DFT results

Compound; Symmetry; Case; Functional; Remark; ZPE-uncorrected E_bind(H_i–vacancy) with attraction taken as positive [eV]; H–vacancy binding energy (relative to interstitial H, positive for attraction, with r2SCAN ZPE correction) [eV]
TiTaN2; I4_1/amd; bound H–vacancy pair, with the vacancy on the N site,, H next to 3 Ti and 3 Ta; r2SCAN+rVV10 on rescaled r2SCAN geometries; "not checked against measurements; the real crystal is probably full of vacancies, unlike this ideal one"; 2.36; 2.46